Simulation summary

[r2SCAN] Sc6Co3NiZn2 in I4mm: magnetic moment = 0.15 μB/atom
[r2SCAN] Co3Ag3O4 in R-3m (remark: not the ground state): magnetic moment = 0.80 μB/atom